| Formula | Space group | Theory | Remark | Highest-frequency Γ mode without LO–TO splitting [cm^-1] |
|---|---|---|---|---|
| ordered In0.75Al0.25Sb0.25P0.75 | Pmm2 | PBEsol | without LO-TO splitting | 391 |